DFT results

Crystal, Symmetry, System, Functional, Remark, Lowest formation energy of an AB + BA antisite defect pair [eV]
CuGeAsTe, "Pmn2_1, #31", elements: metals, r2SCAN, -, 0.68
VFeCo4Ga2, "P4/mmm, #123", elements: metals, r2SCAN, -, 0.53
LaRuSb2, P4/nmm, -, r2SCAN+rVV10, another defect is cheaper, 2.32
AgCd2InS4, Cm, -, r2SCAN, -, 0.05
Ag3SnTe3, "R-3, #148", -, r2SCAN, another defect is cheaper, 0.55
D023 HfAl3, -, elements: metals, PBEsol, -, 2.07
Ti2Co3Sn, "P-3m1, #164", -, r2SCAN, -, -0.01
CaLa2Te4, I-42d, -, r2SCAN, -, 0.06
K2AuAsS4, "P2_1/m, #11", -, r2SCAN+rVV10, another defect is cheaper, 1.52
sulvanite Cu3NbTe4, -, elements: metals, r2SCAN, another defect is cheaper, 2.89
KTl2BS3, "P2_1/m, #11", -, r2SCAN+rVV10, -, 0.06
Ag2ZnSiSe4, Pc, elements: metals, r2SCAN+rVV10, -, 0.43
AgMgGaSe3, "P2_1, #4", elements: metals, HSE06, -, 0.32
NiAl2, I4/mmm, -, r2SCAN, -, 2.11
La3SbO, "Pm-3m, #221", -, r2SCAN+rVV10, -, 2.36
Fe8Co2Ga, "C2/m, #12", elements: metals, r2SCAN, -, -0.04
ZnIn2SnO6, "R3, #146", -, r2SCAN, -, 0.03
Ba7Al4Sb9, "Pmmn, #59", -, r2SCAN+rVV10, -, 2.24
ordered Mg0.5Cd0.5Se, "P-4m2, #115", -, HSE06, -, 0.00
SnSb2Te4, "R-3m, #166", -, r2SCAN+rVV10, -, 0.19
Cu2HgSiSe3S, "Cm, #8", -, r2SCAN, -, 0.35
NiVTe2, P-3m1, elements: metals, r2SCAN+rVV10, -, -0.11
Bi2O2Te, "I4/mmm, #139", -, r2SCAN+rVV10, -, 3.07
CdTe2, "Pa-3, #205", elements: metals, r2SCAN+rVV10, -, 2.57